{"compound": "Ge(111) with one Br bonded to every outermost Ge atom", "system": "etch step (*Ge)3GeBr + F2(g) → (*Ge)2GeBrF + *GeF (F2 breaking the Ge-Ge back bond), 1.25 nm² supercell", "method": "r2SCAN+rVV10", "remark": "other bonds change too", "length of the new Ge-F bond in the product (shorter of two) [Å]": 1.79, "length of the new Ge-F bond in the product (longer of two) [Å]": 1.85}